{"formula": "Y2Zn17", "sg": "R-3m", "xc": "optB86b-vdW", "calculated band gap [eV]": 0.00}
{"formula": "Co₂Ni₂Cu₃", "sg": "Imm2, no. 44", "case": "at 16 GPa", "xc": "hybrid DFT (HSE06)", "calculated band gap [eV]": 0.00}